{"formula": "reaction Ru(Me-amd)(CO)2* → Ru(Me-amd)(CO)* + CO* on Ru(10-11)", "case": "Me-amd: N,N'-dimethylacetamidinate", "xc": "r2SCAN+rVV10//rev-vdW-DF2", "remark": "this method puts whole depositions too far uphill; close to its periodic image, so may depend on the cell's size", "surface reaction energy ΔE, each adsorbate in its own cell [eV]": -0.36}
{"formula": "the reaction CH2C(O)CHCHCH* + O* → CH2C(O)CHCCH* + OH* on Mo(110)", "xc": "RPBE//rev-vdW-DF2", "remark": "not checked against measurements", "surface reaction energy ΔE, each adsorbate in its own cell [eV]": 0.64}
{"formula": "reaction BN(C(CH3)(NCH(CH3)2))(CH(CH3)2)* → iPr-amd* + B* on Cu(111)", "case": "iPr-amd: N,N'-diisopropylacetamidinate", "xc": "RPBE//rev-vdW-DF2", "remark": "not checked against measurements", "surface reaction energy ΔE, each adsorbate in its own cell [eV]": 2.27}
{"formula": "reaction RhCp(CO)* → Rh(Cp)* + CO* on Rh(111)", "xc": "r2SCAN+rVV10//rev-vdW-DF2", "remark": "this method puts whole depositions too far uphill; the slab's lower magnetic state isn't used", "surface reaction energy ΔE, each adsorbate in its own cell [eV]": 0.11}
{"formula": "amorphous carbon-doped silicon oxide (SiCOH) with a methyl/Si molar ratio of one third (represented by Si₃₀C₁₀O₅₅H₃₀)", "case": "reaction Si-O + H2O → Si-OH + H-O of one molecule with one Si-O bond, representative scissile bond of 1.6 Å, attacked Si center 4-fold coordinated by O, departing O 2-fold by Si with a bond angle of 145°", "xc": "r2SCAN+rVV10", "remark": "this method missed its lab check on reaction energies; the glass is a bond-switching model", "E(product) − E(empty glass) − E(free molecule) [eV]": 0.25}
{"formula": "H-covered Si(001)-2×1", "case": "reaction H(g) + H* → H2(g) (abstraction by a radical) at a surface Ge atom next to Si, 2.36 nm² cell", "xc": "rev-vdW-DF2//r2SCAN+rVV10", "remark": "not checked against measurements", "overall reaction energy, from separated reactants to separated products [eV]": -1.61, "reaction energy to the adsorbed product state, referenced to the separated reactants, before desorption [eV]": -1.65, "energy needed to release the adsorbed product into the gas phase [eV]": 0.04}
{"formula": "reaction Ta(CH3)* → Ta* + CH3* on N-terminated ε-TaN(10-11)", "xc": "rev-vdW-DF2", "remark": "this method puts whole depositions too far uphill", "surface reaction energy ΔE, each adsorbate in its own cell [eV]": 0.44}
{"formula": "decomposition of surface-bound BH₂Cl to surface-bound BHCl and hydrogen adatom on Ir(111)", "xc": "optB88-vdW//rev-vdW-DF2", "remark": "not checked against measurements", "surface reaction energy ΔE, each adsorbate in its own cell [eV]": -0.05}
{"formula": "decomposition of surface-bound CH₂OH to surface-bound CHOH and hydrogen adatom on W(110)", "xc": "rev-vdW-DF2", "remark": "not checked against measurements", "surface reaction energy ΔE, each adsorbate in its own cell [eV]": -0.32}
{"formula": "Si₂N₂O glass", "case": "reaction Si-O + HCl → Si-Cl + H-O of one molecule with one Si-O bond, single typical site: bond length 1.6 Å, Si under attack with 3 O and 1 N neighbors, departing O with 2 Si neighbors and a bond angle of 145°", "xc": "r2SCAN+rVV10", "remark": "this method missed its lab check on reaction energies; a learned potential made the glass; other bonds change too; the attacked bond doesn't fully break", "E(product) − E(empty glass) − E(free molecule) [eV]": 1.61}
{"formula": "Si(100)-(2×1):Cl with one Cl on each dimer atom", "case": "etch step (*Si)SiCl3 + *Si-Cl → *Si-*Si + SiCl4(g) (SiCl4 leaving, with a neighbour's Cl; once the site has reacted with 2 Cl2), 1.18 nm² supercell", "xc": "HSE06-D3(BJ)//r2SCAN+rVV10", "remark": "not checked against measurements; includes the strain of a crowded layer", "reaction energy to the separated products, at the best site found [eV]": -0.73, "reaction energy with the products still adsorbed [eV]": -0.51}
{"formula": "AlBrI₃(a) → AlBrI₂(a) + I(a) on the Al-terminated (110) face of Al₃Ta", "xc": "r2SCAN+rVV10//rev-vdW-DF2", "remark": "this method puts whole depositions too far uphill; a bond is so stretched that an adsorbate may be little more than its pieces", "surface reaction energy ΔE, each adsorbate in its own cell [eV]": -0.81}